{"compound": "KBiF6 (potassium hexafluorobismuthate)", "space_group": "No. 206", "method": "r2SCAN", "magnitude of e²qQ/h at the Bi site [MHz]": 41.7, "highest zero-field quadrupole resonance frequency of the Bi nuclei [MHz]": 6.95, "principal EFG component Vzz at the F site [×10²¹ V/m²]": 17.6, "asymmetry parameter η of the F EFG tensor": 0.04}
{"compound": "RbIBr", "space_group": "I4/mmm", "method": "r2SCAN+rVV10", "magnitude of e²qQ/h at the I site [MHz]": 1931, "highest zero-field quadrupole resonance frequency of the I nuclei [MHz]": 579, "principal EFG component Vzz at the Br site [×10²¹ V/m²]": 16.2, "asymmetry parameter η of the Br EFG tensor": 0.00, "magnitude of e²qQ/h at the Br site [MHz]": 121, "highest zero-field quadrupole resonance frequency of the Br nuclei [MHz]": 60.5}
{"compound": "CuZn2Al intermetallic", "space_group": "No. 59", "method": "r2SCAN", "magnitude of e²qQ/h at the Zn site [MHz]": 6.54, "highest zero-field quadrupole resonance frequency of the Zn nuclei [MHz]": 1.93, "principal EFG component Vzz at the Al site [×10²¹ V/m²]": 1.36, "asymmetry parameter η of the Al EFG tensor": 0.24, "magnitude of e²qQ/h at the Al site [MHz]": 4.82, "highest zero-field quadrupole resonance frequency of the Al nuclei [MHz]": 1.43}
{"compound": "Mg(BC4N4)2·2H2O", "space_group": "No. 122", "method": "r2SCAN+rVV10", "magnitude of e²qQ/h at the B site [MHz]": 0.146, "highest zero-field quadrupole resonance frequency of the B nuclei [MHz]": 0.081, "principal EFG component Vzz at the O site [×10²¹ V/m²]": -13.8, "asymmetry parameter η of the O EFG tensor": 0.71, "magnitude of e²qQ/h at the O site [MHz]": 8.51, "highest zero-field quadrupole resonance frequency of the O nuclei [MHz]": 2.36}